{"formula": "third intermediate of the wet etch of WO3 by aqueous HF2⁻, for cleavage of the W-O bond of the cluster WO2(OH)-OWO2OH", "case": "4 further explicit waters, etchant at 1 mol/L, a path on which the metal first binds the new group; at this point: with the bond whole and a new group other than water on the metal", "xc": "B3LYP-D4/C-PCM", "W–O distance to the leaving group [Å]": 2.307}